Computed values

Calculations on AgGa2Mg [P4/mmm, no. 123] with r²SCAN yield an EFG Vzz (Mg) of 0.18 ×10²¹ V/m², a ηQ(Mg) of 0.00, a modulus of the magnesium nuclear quadrupole coupling e²Qq/h of 0.871 MHz, a frequency of the uppermost Mg NQR line of 0.261 MHz, an EFG Vzz (Ag) of -2.93 ×10²¹ V/m² and a ηQ(Ag) of 0.00.

Calculations on L12 In3Sc with r²SCAN yield a DOS at EF of 0.52 per eV per atom.

With r²SCAN, we obtain for SrCo3Si7 [R-3c] a Sr 4d contribution to N(EF) in states per eV per Sr atom of 0.14, a Co 3d contribution to N(EF) in states per eV per Co atom of 0.33 and a Si 3p contribution to N(EF) in states per eV per Si atom of 0.15.

With r²SCAN+U+rVV10, we obtain for Cl2CoO3Sb2 [P-1, no. 2] a Sb–O nearest-neighbor distance of 1.99 Å, a Co–O nearest-neighbor distance of 2.00 Å and a Co–Cl nearest-neighbor distance of 2.39 Å.

Calculations on Hf3N2Sc [P-3m1, no. 164] with r²SCAN yield a Sc 3d PDOS per atom integrated over occupied states of 1.7, an occupied Sc 3d band centre relative to EF of -1.89 eV, a Hf 5d PDOS per atom integrated over occupied states of 2.7, an occupied Hf 5d band centre relative to EF of -2.22 eV, a N 2p PDOS per atom integrated over occupied states of 4.1 and an occupied N 2p band centre relative to EF of -5.05 eV.

With r²SCAN, we obtain for the 99Ru Mössbauer spectrum of FeNbRuSn [F-43m, no. 216] a Ru Mössbauer isomer shift with respect to ruthenium metal of -0.34 mm/s, a quadrupole coupling eQV_zz at the Ru site of -0.08 mm/s, an EFG Vzz (Ru) of -1.09 ×10²¹ V/m² and a ηQ(Ru) of 0.00.

With r²SCAN+rVV10, we obtain for Cl6GePmTl [P-31c, no. 163] an energy spacing of the two uppermost valence bands of 0.26 eV.

With r²SCAN, we obtain for beta-strontium hafnium sulfide a pressure derivative of the band gap of -68.3 meV/GPa, a computed hydrostatic deformation potential of the gap (dE_g/dlnV) of 3.92 eV, a computed V(∂Eg^dir/∂V) of 3.92 eV and a bulk modulus of 57.5 GPa.

Calculations on La6As2PSe3 [C2/m] with r²SCAN+rVV10 yield a La 5d contribution to N(EF) in states per eV per La atom of 0.59, a La 4f contribution to N(EF) in states per eV per La atom of 0.10, an As 4s contribution to N(EF) in states per eV per As atom of 0.001, an As 4p contribution to N(EF) in states per eV per As atom of 0.069, a P 3p contribution to N(EF) in states per eV per P atom of 0.054 and a Se 4p contribution to N(EF) in states per eV per Se atom of 0.060.

With r²SCAN, we obtain for Li3Rh2Zn [Fddd, no. 70] an average QTAIM charge of Li of 0.84 e, an average QTAIM charge of Rh of -1.20 e and an average QTAIM charge of Zn of -0.13 e.

Calculations on the 99Ru Mössbauer spectrum of MnRu6Ti5 [Immm, no. 71] with r²SCAN yield an average isomer shift relative to Ru metal of -0.01 mm/s.

With r²SCAN, we obtain for Sc3Mg2Ir [Cmmm] a volume of 21 Å³/atom.

Calculations on Th6IrCl15 [Im-3m] with r²SCAN+rVV10 yield an average volume of thorium atoms by Bader partitioning of 22.0 Å3, an average volume of iridium atoms by Bader partitioning of 32.5 Å3 and an average volume of chlorine atoms by Bader partitioning of 35.1 Å3.

Calculations on the 121Sb Mössbauer spectrum of As2SbY3 [P-3m1, no. 164] with r²SCAN+rVV10 yield an isomer shift at Sb nuclei (InSb standard) of 1.40 mm/s, a quadrupole coupling eQV_zz at the Sb site of 0.17 mm/s, an EFG Vzz (Sb) of -0.39 ×10²¹ V/m² and a ηQ(Sb) of 0.00.

With r²SCAN shifted to the HSE06 gap, we obtain for K2O6Sr2U [C2/m, no. 12] a threshold energy for direct absorption of 1 per micrometer of 4.86 eV, a computed absorption onset energy minus bandgap of 0.60 eV, a threshold energy for direct absorption of 10 per micrometer of 5.18 eV, an α at 589 nm (direct transitions only) of 0.00 per μm and an ideal solar conversion efficiency of a 0.5 micron thick PV cell without phonon-assisted absorption of 0.0 %.

With r²SCAN, we obtain for AmBaKO4 [I4mm, no. 107] a valence-band separation Ev1 − Ev2 within the VBM spin channel of 0.01 eV.

With r²SCAN, we obtain for Al9Mg2Sr [R-3m, no. 166] an E_form of -0.1 eV atom⁻¹.

Calculations on In5NdRh [P4/mmm, no. 123] with r²SCAN yield a maximum ρλ over the transport axes of 26.4 ×10⁻¹⁶ Ω m².

Calculations on CaFe3Si2O8(OH) [P21/c] with r²SCAN+U yield a C46 of 2.0 GPa.

With r²SCAN, we obtain for Al3MgY2 [P63/mmc, no. 194] a bandwidth of hyperbolic dispersion of 0.00 eV and an average interband ε₂ between 800 and 2500 nm of 32.

With r²SCAN, we obtain for Cu9La2Y [R-3m, no. 166] a bandwidth of hyperbolic dispersion of 0.00 eV and an average interband ε₂ between 800 and 2500 nm of 58.

With r²SCAN, we obtain for CsC4O2N2H3S [C2/m, no. 12] an EFG Vzz (S) of 21.6 ×10²¹ V/m², a ηQ(S) of 0.59, a modulus of the sulfur nuclear quadrupole coupling e²Qq/h of 36.3 MHz and a frequency of the uppermost S NQR line of 19.2 MHz.

With r²SCAN, we obtain for Mg3Pd2Sr [P6/mmm, no. 191] a Pugh's ratio B/G of 2.38, a longitudinal wave velocity of 4.37 km s⁻¹, a speed of sound (transverse waves) of 2.27 km s⁻¹, an average sound velocity of 2.54 km s⁻¹, a TD of 270 K and a κph,min of 0.63 W/m-K.

With r²SCAN, we obtain for GaIn2PdPt2Zr3 [Amm2, no. 38] a Pd–Ga nearest-neighbor distance of 2.55 Å, a Pt–Ga nearest-neighbor distance of 2.67 Å, a Pd–In nearest-neighbor distance of 2.71 Å and a Zr–Pt nearest-neighbor distance of 2.80 Å.